Calculated properties

At the HSE level, interstitial As at the Σ19 (331)[1-10] symmetric tilt grain boundary in diamond-cubic Si (q = 0, areal solute density of 1 per 0.97 nm²) (remark: not checked against measurements) shows a segregation energy from an interstitial site in bulk Si (negative if bound) (most stable site) of -1.99 eV.